We ran r2SCAN on Cr2O4F (P4/n) and found that its computed bandgap is 1.38 eV.
When MgPdPtSb (F-43m) is calculated with r2SCAN+rVV10, the ΔHf is -0.56 eV per atom.
When K10Zn4Ge4Se3S14 (Imm2) is calculated with HSE06, the cell volume per atom is 27.9 Å³/atom.
We ran phonons alone in r2SCAN, at 300 K on ordered ScSe0.5S0.5 (P6_3/mmc) (spin-orbit: if heavy) and found that its resistivity due to phonon scattering at 300 K, calculated with the r2SCAN functional and any correction for spin-orbit interaction is 43.00 micro-ohm cm and its electron mean free path λ at 300 K (r2SCAN, with any SOC correction) is 7.8 nm.